Relaxed structures from a DFT study of the aqueous cleavage of the In-O bond of In(OH)2(H2O)-OSi(OH)3 (a cluster model of a silicate of In) by HF2⁻; 3 further explicit waters

They can include metastable forms and fragments. Learned potentials proposed many of the starting structures.

The reactants' complex (2 F, 14 H, 1 In, 10 O and 1 Si atoms, charge -1, singlet), relaxed in B3LYP-D4 in a continuum of water:
28
pbc="F F F"
O -2.361 1.452 -2.371
Si -1.692 0.385 -1.301
O -0.579 -0.479 -2.156
O -2.873 -0.669 -0.875
O -1.049 1.17 -0.053
In 0.18 0.739 1.532
O 1.511 -0.887 0.961
O 0.315 1.808 3.272
O -1.068 -0.865 2.473
F 3.198 0.349 -0.496
F -2.074 -2.441 0.845
O 0.175 -2.63 -0.504
O 1.812 2.089 0.699
O 1.814 0.583 -2.686
H -2.913 2.161 -2.01
H 0.298 -0.045 -2.355
H -2.625 -1.369 -0.208
H 2.239 -0.519 0.367
H -0.248 1.4 3.947
H -0.671 -2.687 0.013
H -1.507 -1.525 1.817
H 1.03 -1.594 0.424
H -0.045 -2 -1.226
H -1.783 -0.501 3.019
H 2.312 2.534 1.402
H 2.472 1.505 0.2
H 1.757 1.534 -2.865
H 2.376 0.504 -1.865

The products' complex (2 F, 14 H, 1 In, 10 O and 1 Si atoms, charge -1, singlet), relaxed in B3LYP-D4 in a continuum of water:
28
pbc="F F F"
O 2.004 -0.015 -2.164
Si 2.133 -1.12 -0.976
O 3.705 -1.587 -0.869
O 1.358 -2.525 -1.275
O 1.595 -0.486 0.443
In -1.352 1.275 -0.701
O -2.052 0.585 1.336
O -0.253 1.242 -2.495
O 0.403 1.828 0.368
F -2.481 -0.369 -1.328
F -2.665 2.842 -0.774
O -1.258 -2.638 -0.648
O -0.646 2.459 2.743
O -0.497 -1.569 1.809
H 1.119 0.464 -2.308
H 4.376 -0.894 -0.781
H 0.378 -2.566 -1.098
H -1.726 1.26 1.985
H -0.772 0.828 -3.202
H -1.114 -2.457 0.304
H -0.297 -1.863 2.71
H -1.552 -0.244 1.573
H -1.737 -1.833 -0.964
H 0.927 2.448 -0.161
H -1.022 3.352 2.733
H -0.137 2.376 1.889
H 1.21 0.453 0.432
H 0.354 -1.246 1.419

An intermediate (2 F, 14 H, 1 In, 10 O and 1 Si atoms, charge -1, singlet), relaxed in B3LYP-D4 in a continuum of water:
28
pbc="F F F"
O -2.283 1.201 -2.338
Si -1.891 0.606 -0.843
O -2.765 -0.779 -0.79
O -2.397 1.677 0.303
O -0.306 0.348 -0.676
In 0.88 0.536 1.087
O -0.356 -0.965 2.256
O -0.257 2.189 1.759
O 2.003 -1.248 0.279
F 2.291 0.553 2.608
F -1.713 -2.507 0.817
O 1.478 0.994 -2.521
O 2.327 1.824 -0.129
O 0.376 -3.136 -0.567
H -2.032 2.119 -2.518
H -2.408 -1.478 -0.171
H -1.663 1.951 0.936
H -0.93 -1.593 1.694
H -0.346 2.171 2.724
H 0.708 0.71 -1.948
H 0.168 -3.004 -1.505
H -0.959 -0.527 2.877
H 1.128 1.686 -3.102
H 2.58 -1.659 0.942
H 3.261 1.632 0.055
H 2.181 1.614 -1.094
H -0.471 -2.936 -0.076
H 1.396 -1.979 -0.059

An intermediate (2 F, 14 H, 1 In, 10 O and 1 Si atoms, charge -1, singlet), relaxed in B3LYP-D4 in a continuum of water:
28
pbc="F F F"
O -1.422 0.896 -2.417
Si -1.652 0.992 -0.8
O -1.45 2.525 -0.237
O -3.252 0.641 -0.575
O -0.675 -0.04 -0.02
In 1.199 -0.877 -0.741
O 0.262 -2.946 -0.464
O 1.781 -1.081 1.462
O 0.537 -0.784 -2.753
F 2.162 1.014 -0.724
F 2.986 -1.877 -1.114
O 0.161 0.806 2.427
O 1.087 2.874 0.726
O -1.764 -2.211 1.111
H -0.666 0.271 -2.672
H -0.545 2.753 0.092
H -3.639 0.866 0.284
H 0.868 -3.579 -0.047
H 1.304 -0.37 1.979
H 1.256 -0.476 -3.325
H -0.313 0.521 1.605
H 0.565 1.651 2.143
H -0.523 -2.865 0.148
H -1.493 -1.328 0.739
H 1.568 3.712 0.656
H 1.578 2.219 0.156
H 2.73 -0.931 1.603
H -2.65 -2.379 0.756

An intermediate (2 F, 14 H, 1 In, 10 O and 1 Si atoms, charge -1, singlet), relaxed in B3LYP-D4 in a continuum of water:
28
pbc="F F F"
O -1.878 1.101 -1.972
Si -1.926 1.792 -0.507
O -1.293 3.288 -0.411
O -3.473 2.007 -0.01
O -1.085 0.764 0.489
In 0.54 -0.825 -0.01
O 2.149 -2.382 -0.58
O 1.045 -0.892 2.034
O -0.037 -0.672 -2.035
F 1.98 0.721 -0.249
F -0.91 -2.372 0.224
O -0.385 1.093 2.974
O 1.378 3.244 -0.44
O 0.492 -4.488 -0.418
H -1.147 0.388 -2.091
H -0.296 3.336 -0.447
H -4.088 1.267 -0.119
H 2.855 -2.438 0.085
H 0.741 -1.73 2.413
H 0.713 -0.357 -2.561
H -0.919 1.028 1.451
H 0.184 1.864 3.123
H 1.7 -3.272 -0.575
H -0.174 -3.786 -0.189
H 1.757 3.559 -1.274
H 1.629 2.28 -0.385
H 0.24 0.33 2.753
H 0.208 -4.847 -1.272

The products' complex (2 F, 14 H, 1 In, 10 O and 1 Si atoms, charge -1, singlet), relaxed in B3LYP-D4 in a continuum of water:
28
pbc="F F F"
O 2.025 -1.09 -1.958
Si 2.622 -1.486 -0.492
O 4.152 -2 -0.792
O 1.784 -2.721 0.193
O 2.668 -0.2 0.517
In -1.332 -0.156 0.082
O -2.356 0.332 2.085
O -0.507 -0.446 -1.876
O 0.346 0.961 0.786
F -0.553 -1.913 0.973
F -3.132 -1.082 -0.371
O -2.312 1.831 -0.587
O -0.165 1.171 3.374
O -0.899 1.992 -2.855
H 1.043 -0.845 -1.97
H 4.692 -2.283 -0.04
H 0.879 -2.476 0.531
H -1.647 0.586 2.74
H -1.024 -1.109 -2.357
H -2.132 2.559 0.03
H -0.704 1.036 -2.621
H -2.825 -0.427 2.468
H -1.873 2.08 -1.448
H 0.376 1.824 0.345
H 0.33 0.485 3.848
H 0.167 1.135 2.428
H 1.787 0.281 0.643
H -1.409 1.96 -3.678

The reactants' complex (2 F, 14 H, 1 In, 10 O and 1 Si atoms, charge -1, singlet), relaxed in B3LYP-D4 in a continuum of water:
28
pbc="F F F"
O -0.661 0.619 -3.465
Si -1.09 0.304 -1.899
O -1.849 -1.145 -2.026
O -2.125 1.499 -1.454
O 0.204 0.237 -0.937
In 0.641 -0.101 1.089
O 1.356 -0.399 3.01
O 2.623 0.077 -2.057
O 0.646 -2.321 0.541
F -2.394 1.888 1.089
F -1.845 -2.569 0.127
O 2.807 0.331 0.576
O -1.53 -0.49 1.645
O 0.108 2.086 1.429
H -0.346 1.514 -3.66
H -1.867 -1.726 -1.213
H -2.256 1.671 -0.478
H 2.952 0.237 -0.408
H 2.816 0.884 -2.558
H 1.663 0.148 -1.796
H 0.31 2.375 2.333
H 0.615 -0.639 3.585
H 3.436 -0.264 1.015
H 0.927 -2.88 1.283
H -2.056 0.334 1.442
H -1.861 -1.253 1.094
H -0.901 2.14 1.332
H -0.324 -2.556 0.36
